monoclinic C5H4ClNO2 (P2_1/c) by r2SCAN+rVV10 → mean net atomic charge of C from Bader analysis 0.35 e, mean net atomic charge of H from Bader analysis 0.25 e, mean net atomic charge of O from Bader analysis -0.96 e, mean net atomic charge of N from Bader analysis -0.66 e, mean net atomic charge of Cl from Bader analysis -0.16 e
hexagonal magnesium rhodium germanide Mg2RhGe (P6_3/mmc) by DFT (r2SCAN) → mean net atomic charge of Mg from Bader analysis 1.53 e, mean net atomic charge of Rh from Bader analysis -2.48 e, mean net atomic charge of Ge from Bader analysis -0.58 e
rhombohedral strontium yttrium fluoride Sr7Y6F31 (R3) by DFT (r2SCAN) → mean net atomic charge of Sr from Bader analysis 1.74 e, mean net atomic charge of Y from Bader analysis 2.31 e, mean net atomic charge of F from Bader analysis -0.84 e
monoclinic intermetallic Nb3Fe (P2_1/m) by DFT (r2SCAN) → mean net atomic charge of Nb from Bader analysis 0.41 e, mean net atomic charge of Fe from Bader analysis -1.24 e
hexagonal intermetallic SmCdGa (P-62m) by DFT (r2SCAN) → mean net atomic charge of Sm from Bader analysis 1.40 e, mean net atomic charge of Cd from Bader analysis -0.36 e, mean net atomic charge of Ga from Bader analysis -1.04 e
cubic K3TeF (Pm-3m) by r2SCAN+rVV10 → mean net atomic charge of K from Bader analysis 0.80 e, mean net atomic charge of Te from Bader analysis -1.52 e, mean net atomic charge of F from Bader analysis -0.88 e
rhombohedral titanium tungsten carbide Ti4WC5 (R-3m) by DFT (r2SCAN) → mean net atomic charge of Ti from Bader analysis 1.80 e, mean net atomic charge of W from Bader analysis 1.75 e, mean net atomic charge of C from Bader analysis -1.79 e
tetragonal calcium silver zinc silicide Ca2AgZn4Si3 (P-4m2) by DFT (r2SCAN) → mean net atomic charge of Ca from Bader analysis 1.40 e, mean net atomic charge of Ag from Bader analysis -0.47 e, mean net atomic charge of Zn from Bader analysis -0.03 e, mean net atomic charge of Si from Bader analysis -0.74 e
monoclinic potassium barium magnesium bromide K2BaMgBr6 (P2_1/c) by r2SCAN+rVV10 → mean net atomic charge of K from Bader analysis 0.85 e, mean net atomic charge of Ba from Bader analysis 1.55 e, mean net atomic charge of Mg from Bader analysis 1.72 e, mean net atomic charge of Br from Bader analysis -0.83 e
trigonal aluminum carbide Al2C (P-3m1) by DFT (r2SCAN) → mean net atomic charge of Al from Bader analysis 1.62 e, mean net atomic charge of C from Bader analysis -3.23 e
trigonal rubidium barium uranium iodide RbBaUI6 (P-31c) by r2SCAN+U → mean net atomic charge of Rb from Bader analysis 0.86 e, mean net atomic charge of Ba from Bader analysis 1.53 e, mean net atomic charge of U from Bader analysis 1.90 e, mean net atomic charge of I from Bader analysis -0.71 e
tetragonal potassium hexabromoselenate (K2SeBr6) (P4/mnc) by r2SCAN+rVV10 → mean net atomic charge of K from Bader analysis 0.87 e, mean net atomic charge of Se from Bader analysis 0.86 e, mean net atomic charge of Br from Bader analysis -0.43 e